First-principles data

amorphous Si3N4 with 4.3 NH2 and 4.3 NH per nm², reaction [C5HF6O2]* + Ru(tmm)(CO)3 → [C5HF6O2]Ru(tmm)(CO)2* + CO (Ru(tmm)(CO)3 = tricarbonyl(trimethylenemethane)ruthenium) at a full inhibitor layer of hexafluoroacetylacetone (enol) (bound by Hhfac + NH2* → C5HO2F6* + NH3; 1.7 per nm²), 1.16 nm² cell, gas at 10 Pa by transition-state theory on HSE06-D3(BJ)//r2SCAN+rVV10 (remark: not checked against measurements; its edge-sharing tetrahedra may be unusually reactive; one patch of a glass that a learned potential made; the slab has a lower form; with estimated vibrations) → Arrhenius activation energy of the reaction from the adsorbed state (250 °C) 2.19 eV, log10 of the rate constant of the reaction from the adsorbed state in s⁻¹ (250 °C) -7.6, log10 of the reverse rate constant in s⁻¹ (250 °C) 9.4, log10 of the reaction probability per collision (250 °C) -22.0